Computed values

Mo3GeSi5 [I4mm] was studied in PBEsol, where its formation energy per atom equals -0.53 eV per atom.
Within mBEEF, SbSc$_{5}$ [Cmmm] (remark: doubtful: it includes the strain energy of another functional's geometry) is found to have a formation energy per atom of -0.32 eV per atom.
Within PET-OMat-S (machine-learned potential), Pt4In [Imma] is found to have a formation energy per atom of -0.23 eV per atom.
CuGaIrZn [I$\bar{4}$m2] was studied in HSE06 (remark: doubtful: it includes the strain energy of another functional's geometry), where its formation energy per atom equals -0.32 eV per atom.
Ca$_{3}$HfO$_{7}$Sn [I4mm] was studied in r²SCAN, where its formation energy per atom equals -3.02 eV per atom.
Within r²SCAN, CoGeY [P6$_{3}$/mmc] (remark: doubtful: it relaxed to a cell whose proportions differ from the given one's by over 8%) is found to have a formation energy per atom of -0.55 eV per atom.
Within optB88-vdW, Pt$_{2}$Se$_{6}$Te [P$\bar{3}$1m] (remark: doubtful: it relaxed to a cell whose proportions differ from the given one's by over 8%) is found to have a formation energy per atom of -0.21 eV per atom.
AuS$_{2}$Sr [R$\bar{3}$m] was studied in HSE06 (remark: doubtful: the cell's symmetry or starting geometry may have kept it from a lower structure), where its formation energy per atom equals -0.84 eV per atom.
Within PET-OMat-S (machine-learned potential), Co$_{2}$FePd$_{2}$Pt$_{4}$ [Cm] is found to have a formation energy per atom of -0.09 eV per atom.
Mo$_{6}$SiSn [P4/mmm] was studied in PBEsol, where its formation energy per atom equals 0.08 eV per atom.
CoNiPdSi$_{6}$ [P3m1] was studied in vdW-DF-cx (remark: doubtful: it includes the strain energy of another functional's geometry), where its formation energy per atom equals -0.35 eV per atom.
Within PBEsol, AlPt$_{5}$ [Cmmm] is found to have a formation energy per atom of -0.47 eV per atom.